## amorphous ternary oxide containing indium and zinc in a mole ratio of 1 to 1, In atom (bonded to 5 O at 2.08 to 2.20 Å), defect-free, melt-quenched sample 6
r²SCAN with semicore states results
remark: such values missed their lab check, which had only other elements; a learned potential made the glass; the sign means little, as η is near 1
indium-115 quadrupolar coupling C_Q: 158 MHz

## amorphous multicomponent oxide with In, Ga and Zn cations in a mole ratio of 2:1:3, In atom (bonded to 6 O; 3.61 Å from the defect) at an O vacancy (charge +2; the missing O was bonded to 1 In, 1 Ga and 2 Zn; nearest metals Zn at 2.2 Å, Ga at 2.3 Å, Zn at 2.4 Å, In at 2.6 Å and Zn at 3.4 Å)
DFT-r2SCAN results
remark: such values missed their lab check, which had only other elements; a learned potential made the glass
indium-115 quadrupolar coupling C_Q: -245 MHz
quadrupole asymmetry parameter η: 0.04

## amorphous ternary oxide containing indium and zinc in a mole ratio of 2 to 1, In atom (bonded to 5 O at 2.11 to 2.16 Å), defect-free, melt-quenched sample 5
LAK on r²SCAN geometries results
remark: such values missed their lab check, which had only other elements; a learned potential made the glass
indium-115 quadrupolar coupling C_Q: -178 MHz

## amorphous multicomponent oxide with In, Ga and Zn cations in a mole ratio of 1:4:1, In atom (bonded to 5 O; to 6 O without the defect; 2.77 Å from the defect) at an O vacancy (charge +2; the missing O was bonded to 1 In, 1 Ga and 1 Zn; nearest metals Ga at 2.0 Å, Zn at 2.3 Å, In at 2.8 Å, Ga at 3.1 Å and Zn at 3.1 Å)
DFT-r2SCAN results
remark: such values missed their lab check, which had only other elements; a learned potential made the glass; includes a lasting rearrangement of the glass
indium-115 quadrupolar coupling C_Q: 147 MHz
quadrupole asymmetry parameter η: 0.47

## amorphous In-Ga oxide (In:Ga = 1:1), In atom (bonded to 6 O at 2.05 to 2.43 Å), defect-free, quenched sample 5
LAK on r²SCAN geometries results
remark: such values missed their lab check, which had only other elements; a learned potential made the glass
indium-115 quadrupolar coupling C_Q: -284 MHz

## amorphous ternary oxide containing indium and gallium in a mole ratio of 1 to 2, In atom (bonded to 6 O at 2.05 to 2.26 Å), defect-free, melt-quenched sample 3
r²SCAN with semicore states results
remark: such values missed their lab check, which had only other elements; a learned potential made the glass
indium-115 quadrupolar coupling C_Q: -204 MHz

## amorphous In-Ga oxide (In:Ga = 1:5), In atom (with a share of the trapped electrons; neighbours O at 2.10, 2.16 and 2.24 Å; nearest metal Ga at 2.64 Å; 1.35 Å from the defect) at an O vacancy (charge 0; the missing O was bonded to 1 In and 2 Ga; nearest metals In at 1.4 Å, Ga at 1.5 Å, Ga at 2.5 Å, In at 3.4 Å and Ga at 3.6 Å)
DFT-r2SCAN results
remark: such values missed their lab check, which had only other elements; a learned potential made the glass
indium-115 quadrupolar coupling C_Q: 313 MHz
quadrupole asymmetry parameter η: 0.79

## amorphous In-Zn oxide (In:Zn = 5:1), In atom (bonded to 6 O at 2.07 to 2.29 Å), defect-free, quenched sample 6
LAK on r²SCAN geometries results
remark: such values missed their lab check, which had only other elements; a learned potential made the glass; the sign means little, as η is near 1
indium-115 quadrupolar coupling C_Q: -246 MHz

## amorphous In-Ga-Zn oxide (In:Ga:Zn = 5:1:6), In atom (bonded to 6 O; 3.97 Å from the defect) at interstitial H (charge -1; as H on metal; nearest metals Zn at 1.7 Å, Zn at 1.9 Å, In at 2.3 Å, Zn at 2.5 Å and Zn at 3.1 Å)
DFT-r2SCAN results
remark: such values missed their lab check, which had only other elements; a learned potential made the glass; usually not the lowest form at this charge; includes a lasting rearrangement of the glass
indium-115 quadrupolar coupling C_Q: 153 MHz
quadrupole asymmetry parameter η: 0.40

## amorphous In-Ga oxide (In:Ga = 2:1), In atom (bonded to 6 O; 2.64 Å from the defect) at an O vacancy (charge 0; the missing O was bonded to 2 In and 1 Ga; nearest metals In at 1.6 Å, Ga at 1.7 Å, In at 2.6 Å, In at 3.3 Å and In at 3.6 Å)
DFT-r2SCAN results
remark: such values missed their lab check, which had only other elements; a learned potential made the glass
indium-115 quadrupolar coupling C_Q: -315 MHz
quadrupole asymmetry parameter η: 0.63

## glassy In2O3, In atom (bonded to 5 O and 1 H; to 5 O without the defect; 2.38 Å from the defect) at an O vacancy holding one H (charge -1; as H on metal; the missing O was bonded to 3 In; nearest metals In at 1.7 Å, In at 1.9 Å, In at 2.2 Å, In at 3.3 Å and In at 3.7 Å)
LAK on r²SCAN geometries results
remark: such values missed their lab check, which had only other elements; a learned potential made the glass; the structure isn't a minimum in HSE06; it may ionize in a larger cell; metals trap two of the electrons, and in HSE06 such forms are almost never as stable as charge +1
indium-115 quadrupolar coupling C_Q: 261 MHz

## amorphous multicomponent oxide with In, Ga and Zn cations in a mole ratio of 1:2:1, In atom (with a share of the trapped electrons; neighbours O at 2.18, 2.20, 2.30 and 2.38 Å; nearest metal Ga at 2.70 Å; 1.98 Å from the defect) at an O vacancy (charge 0; the missing O was bonded to 1 In and 3 Ga; nearest metals Ga at 1.4 Å, In at 2.0 Å, Ga at 2.3 Å, Ga at 2.6 Å and Ga at 3.5 Å)
LAK on r²SCAN geometries results
remark: such values missed their lab check, which had only other elements; a learned potential made the glass
indium-115 quadrupolar coupling C_Q: -273 MHz
quadrupole asymmetry parameter η: 0.84